HSE12 gives V_Se^{0} in a sheet of WMoS3Se (36-atom cell) (remark: doubtful) an electron affinity of 4.41 eV.
r²SCAN predicts that a (11-20) slab of Mg2Zn3Se2Te3 [No. 160] (4.3 Å film) has an electron affinity of 3.01 eV.
GAM gives a slab model of the (110) surface of ordered Mg0.5Zn0.5Te (about 11 Å thick) an electron affinity of 3.36 eV.
MS1 predicts that a (100) slab of Cd2SnSiP4 [No. 82] (14.4 Å film) has an electron affinity of 3.83 eV.
HSE06 gives a (010) slab of La2ZnRhO6 [No. 14] (5.7 Å film) (remark: doubtful: this k-mesh is coarse for a metal) an electron affinity of 4.36 eV.
r²SCAN gives a (100) slab of ordered Mg0.5Hg0.5Te [No. 31] (11.5 Å film) an electron affinity of 3.91 eV.
PBEsol predicts that Te_Br in a sheet of YFBr2 (1 in 18) has an electron affinity of 5.67 eV.
HSE06+D3 predicts that a 2D sheet of Al2Si2P3Br3 [No. 157] (1 layer) (remark: doubtful) has an electron affinity of 3.33 eV.
r²SCAN predicts that the (001) surface of BaHfS3 [Pnma] (6.9 Å film) (remark: doubtful: the cells may differ in a second way, such as a distortion that only some of them made, so their differences needn't come from the stated change) has an electron affinity of 4.05 eV.
TASK gives a sheet of Sb2SeTe2 [P21/m] (3 layers) an electron affinity of 3.98 eV.
AM05 predicts that the (001) surface of RbReO4 [I41/a] (13.0 Å film) has an electron affinity of 3.11 eV.
HSE06 gives a (11-20) slab of SrCaAg2As2 [No. 164] (8.9 Å film) an electron affinity of 3.18 eV.
HSE06+D3 predicts that a 2D sheet of matlockite-type bismuth oxide bromide (2 layers) has an electron affinity of 4.58 eV.
MVS predicts that a 2D sheet of ordered WSe0.5Te1.5 [No. 8] (3 layers) (remark: doubtful) has an electron affinity of 3.61 eV.
PBEsol gives a (11-20) slab of PbSn2S3 [No. 164] (4.1 Å film) an electron affinity of 3.44 eV.
HSE06 gives a (110) slab of Pb3Se2Te [No. 10] (3.8 Å film) an electron affinity of 3.73 eV.